DFT results

According to rev-vdW-DF2 on r2SCAN+rVV10 geometries, the reaction Si-CH3 + H2S → Si-SH + CH4 of one molecule with one Si-CH3 bond in organosilicate glass (SiCOH) in porous form (methyl:Si = 2:3, cell formula Si27C18O45H54) (at one 1.84 Å bond picked as typical, with the attacked Si bonded to O at 1.62, O at 1.62, O at 1.64 and C at 1.84 Å, and the leaving C to H at 1.09, H at 1.09, H at 1.09 and Si at 1.84 Å at angles of 111°, 111° and 111° to the bond) (remark: the same calculation in r2SCAN+rVV10 missed its lab check on reaction energies; the glass is a bond-switching model) has a reaction energy (from the free gas and the empty glass, with the by-product removed to the gas, negative if favourable) of -0.58 eV.

At the r2SCAN ΔSCF level, an O atom (neighbours Ga at 1.82 Å (which has 4 O), Ga at 1.89 Å (4 O), Zn at 2.00 Å (4 O)) in amorphous Ga-Zn mixed oxide with a molar Ga-to-Zn ratio of 1:2 (defect-free, melt-quenched sample 5) (remark: not checked against measurements; a learned potential made the glass) shows a core-level O 1s binding-energy shift (relative to its element's mean in the defect-free film) of 0.27 eV.

According to DD-PBE0, an interstitial O2 molecule in a-InGaZnO of composition In:Ga:Zn = 2:1:2 (mean across sites adjacent to voids) (remark: a learned potential made the glass; not checked against measurements, and a related check on crystals missed) has an effective correlation energy U of 0.13 eV.

According to r2SCAN+rVV10, the removal of one surface atom as Ru(g) on S/Ru(10-10) with 1.1 S atoms nm⁻² adsorbed on the originally clean surface (lateral cell area of 0.92 nm²) (remark: not checked against measurements; an upper bound; its electronic state is in doubt; r2SCAN+rVV10's magnetism here may be an artefact) has a removal energy (at the easiest site found, with any ligands taken from the surface) of 7.90 eV.

At the r2SCAN+rVV10 level, Hf/Ag(111) (single adatom, B step, triangular microfacet) (remark: the adatom is metastable, as it's lower once it enters or rearranges the surface) shows an energy at the step's foot relative to the terrace of -1.023 eV.

According to DFT (r2SCAN), an O atom (bonded to 3 In and 1 Ga; 2.69 Å from the defect) at interstitial H (charge -1; as a hydroxyl; nearest metals In at 2.5 Å, Ga at 2.7 Å, In at 2.8 Å, In at 2.8 Å and In at 3.1 Å) in amorphous In-Ga mixed oxide with a molar In-to-Ga ratio of 3:1 (remark: not checked against measurements; a learned potential made the glass; metals trap two of the electrons, and in HSE06 such forms are almost never as stable as charge +1; without the cell's charged background, about 0.2 eV higher per unit of positive charge; with the core hole its sign may differ) has an initial-state O 1s binding-energy shift (relative to its element's mean in the defect-free film) of -0.02 eV and an initial-state O 1s binding-energy shift (relative to the same atom without the defect) of -0.07 eV.

According to DFT (r2SCAN), diamond (space group Fd-3m) doped with 3.12 at.% substitutional silicon on carbon sites (5.5×10²¹ atoms/cm³) (periodic neutral impurities, r2SCAN lattice of the undoped host) has a mean linear lattice strain if the cell were freed of 1.695 % and a linear lattice strain per dopant density of 3.06 Å³.

According to r2SCAN+rVV10//rev-vdW-DF2, the elementary step CH3CH(CH3)CH3* + * → CH3CH(CH2)CH3* + H* on Ni2Al3(10-11) with Al termination (remark: the same calculation in rev-vdW-DF2 missed its lab check) has an activation barrier from the adsorbed reactant of 1.26 eV and an energy of the transition state relative to the gas-phase reactant of 0.87 eV.

At the TASK level, an extra carbon atom in an interstitial position near the SiO2/SiC(11-20) boundary (4H polytype) (1.3 Å into the amorphous SiO2 from interface 2, bonded to 1 C + 1 H + 1 O + 1 Si at charge +2, bonded to 1 O + 2 Si at charge -2) (remark: one site in one model; the defect moves or rebonds away from this site; the same calculation in HSE06 missed its lab check) shows a transition level above valence band of 4H-SiC (+2/0) of 0.23 eV.

According to DFT (r2SCAN), interstitial Fe in MoSi2 (space group I4/mmm) (remark: not checked against measurements; may not be converged with the cell's size) has a solution energy (against bulk Fe) of 3.74 eV.

At the r2SCAN+rVV10 level, a top Ga atom (originally bonded to 3 O) carrying 3 Cl and 2 N2H4 (the surface has 3 H on its O atoms) on bare β-Ga2O3(010) (1.37 nm² cell) (remark: a state may be metastable; the surface is metastable, as it has a lower form) shows a Bader charge of the Ga atom of 1.78 e, a total Bader charge of the ligands of -1.53 e, an outward displacement of the Ga atom of 2.10 Å, a length of the Ga atom's shortest bond to the surface of 1.90 Å and a number of the Ga atom's remaining bonds to the surface of 1.

At the PBEsol (partly with r2SCAN force constants) + T-matrix and Boltzmann transport level, Li on In's site in bixbyite In2O3 (space group Ia-3) (C2-symmetric In site, charge +1, 1 unpaired electron, no free-carrier scattering, 1e20 defects/cm³, 300 K, relaxation-time approximation) (remark: the same calculation in r2SCAN missed its lab check on dopants that give free carriers; the defect's scattering is probably a little low; leaves out scattering by the defect's spin or reorientation) shows a phonon frequency (below which 50% of the heat is carried) of 1.2 THz and a phonon mean free path (below which 50% of the heat is carried) of 160 nm.

According to optB88-vdW//rev-vdW-DF2, HfF4* dissociation to HfF3* + F* on the HfN(100) surface exposing both Hf and N (remark: the same calculation in rev-vdW-DF2 missed its lab check) has an activation barrier from the adsorbed reactant of 1.20 eV and an energy of the transition state relative to the gas-phase reactant of -2.27 eV.

According to DD-r2SCAN, Ba_Hf-Nb_Hf in monoclinic HfO2 (space group P21/c, no. 14) (lowest-energy configuration for each charge state) (remark: not checked against measurements) has a lowest principal value of the elastic dipole (positive if it expands the crystal) (charge -1, Fermi level at the valence band top) of 12.8 eV, a middle principal value of the elastic dipole (positive if it expands the crystal) (charge -1, Fermi level at the valence band top) of 23.9 eV and a highest principal value of the elastic dipole (positive if it expands the crystal) (charge -1, Fermi level at the valence band top) of 32.3 eV.

According to HSE06 ΔSCF on r2SCAN+rVV10 geometries, a surface Ge atom (bonded to 3 Ge, and to Cl of the adsorbate; 0.6 Å below the adsorbate-free surface's top heavy atom) beside intact adsorbed TiCl4 on clean Ge(100)-p(2×2) with buckled dimers (θ = 0.78 nm⁻²) (remark: its lab check passed, but had no case like this; a 3p hole stands in for the 3d one) has a core-level Ge 3d5/2 binding energy (from the vacuum level of the adsorbate-free surface, calibrated to one measured line) of 34.32 eV and a core-level Ge 3d5/2 binding-energy shift (relative to the substrate's own line) of 0.50 eV.

At the hybrid DFT (HSE06) level, oxygen vacancy (V_O) in amorphous indium zinc oxide with In:Zn = 5:1 (n = 21 electron-trap sites, EF = E_CBM) (remark: a learned potential made the glass; not checked against measurements) shows a share of sites whose stable charge is +2 of 95 % and a share of sites whose stable charge is 0 of 5 %.